We ran PBEsol on zirconium solute at the Σ3[1-10](112) symmetrical tilt grain boundary in body-centered cubic molybdenum (one solute atom per 0.73 nm²) (remark: the same calculation in r2SCAN missed its lab check) and found that its energy change on moving the solute from a substitutional site in bulk Mo to the most stable segregation site is -0.02 eV.